F$_3$Lu(0001) slab in P$\bar{3}$c1 by r2SCAN meta-GGA -> valence band maximum below the vacuum level 9.25 eV
Ge$_2$O$_6$Si(1 1 0) slab in P4$_2$/mnm by r2SCAN meta-GGA -> valence band maximum below the vacuum level 8.24 eV
Li$_3$Se$_4$Ta(1 0 0) slab in I$\bar{4}$3m by r2SCAN meta-GGA -> valence band maximum below the vacuum level 5.73 eV
CuGa$_2$N$_4$P(1 1 0) slab in Pmn2$_1$ by r2SCAN meta-GGA -> valence band maximum below the vacuum level 4.92 eV
SrZnPF in P4/nmm, (102) surface by r2SCAN meta-GGA -> valence band maximum below the vacuum level 3.65 eV
H$_2$MgS$_8$Sc$_4$(1 1 0) slab in Imm2 by r2SCAN meta-GGA -> valence band maximum below the vacuum level 6.09 eV
B$_4$CaRe(0 4 1) slab in Pbam by r2SCAN meta-GGA -> valence band maximum below the vacuum level 4.17 eV
Al$_2$CdP$_4$Si(0 1 0) slab in Pc by r²SCAN+rVV10 -> valence band maximum below the vacuum level 5.51 eV